At the optB86b-vdW level, a 6-layer stack of WS2 in AbA BcB AbA BcB CaC BcB stacking (sites lettered from the bottom, anions in capitals) (remark: not checked against measurements) shows a difference in mean electrostatic potential at the atomic sites (layer 2 minus layer 1, counted from the bottom) of -48.9 mV, a difference in mean electrostatic potential at the atomic sites (layer 3 minus layer 2, counted from the bottom) of 56.5 mV, a difference in mean electrostatic potential at the atomic sites (layer 4 minus layer 3, counted from the bottom) of -57.2 mV, a difference in mean electrostatic potential at the atomic sites (layer 5 minus layer 4, counted from the bottom) of -56.9 mV and a difference in mean electrostatic potential at the atomic sites (layer 6 minus layer 5, counted from the bottom) of 48.8 mV.

According to rev-vdW-DF2, AbbA–CaaC–AccA–CaaC-stacked 4L GaS (site order: bottom to top, uppercase = anion) (remark: not checked against measurements) has a difference in mean electrostatic potential at the atomic sites (layer 2 minus layer 1, counted from the bottom) of 23.2 mV, a difference in mean electrostatic potential at the atomic sites (layer 3 minus layer 2, counted from the bottom) of -0.3 mV and a difference in mean electrostatic potential at the atomic sites (layer 4 minus layer 3, counted from the bottom) of -7.9 mV.